Computed values

Calculations on holes in O12 Sn1 V4 [C2, monoclinic] with r2SCAN with spin–orbit coupling (remark: The holes are so heavy that they may hop rather than move in bands, which the calculation assumes) yield a highest power factor over relaxation time (300 K) of 5.2 ×10¹⁰ W/(m K² s), a highest power factor over relaxation time (600 K) of 5.0 ×10¹⁰ W/(m K² s) and a highest power factor over relaxation time (900 K) of 5.2 ×10¹⁰ W/(m K² s).
With HSE06 with spin–orbit coupling, we obtain for electrons in BaZnAsF [P4/nmm] a highest power factor over relaxation time (300 K) of 4.4 ×10¹⁰ W/(m K² s), a highest power factor over relaxation time (600 K) of 10 ×10¹⁰ W/(m K² s) and a highest power factor over relaxation time (900 K) of 16 ×10¹⁰ W/(m K² s).
With HSE06 with spin–orbit coupling, we obtain for holes in trisilver phosphate [C2/c, monoclinic] a highest power factor over relaxation time (300 K) of 11 ×10¹⁰ W/(m K² s), a highest power factor over relaxation time (600 K) of 21 ×10¹⁰ W/(m K² s) and a highest power factor over relaxation time (900 K) of 25 ×10¹⁰ W/(m K² s).
With HSE06 with spin–orbit coupling, we obtain for electrons in Ag2GaBS4 [I-4] a highest power factor over relaxation time (300 K) of 1.9 ×10¹⁰ W/(m K² s), a highest power factor over relaxation time (600 K) of 5.2 ×10¹⁰ W/(m K² s) and a highest power factor over relaxation time (900 K) of 13 ×10¹⁰ W/(m K² s).